Simulation summary

- underdense amorphous InGaZnO₄ of density 5.53 g/cm³, O atom (neighbours Ga at 1.84 Å (which has 5 O), Zn at 1.95 Å (4 O), Zn at 1.98 Å (4 O), Zn at 2.28 Å (4 O)), quench 5, defect-free, rearranged to lower energy, 1 eV broadening, energies calibrated to expt. ZnO peak: r2SCAN with half a core hole (remark: such values missed their lab check; a learned potential made the glass) oxygen K-edge photoabsorption onset (defined by σ reaching 0.25 Mb) 532.76 eV, centre of gravity of the oxygen K-edge X-ray absorption spectrum over 528–548 eV 538.92 eV, oxygen K-edge absorption peak energy (1st of 2 peaks) 535.5 eV, position of the 2nd of 2 oxygen K-edge absorption peaks 538.3 eV